Calculated properties

- tetragonal ZrO2 in P42/nmc with non-compensating O vacancies at 3.12% of the O sites, lattice-matched to the (111) plane of the polar phase at +2% biaxial strain, in its own lowest-energy orientation, Zr32O62 supercell: r²SCAN+rVV10 mean Zr bond length 2.150 Å, mean O bond length 2.149 Å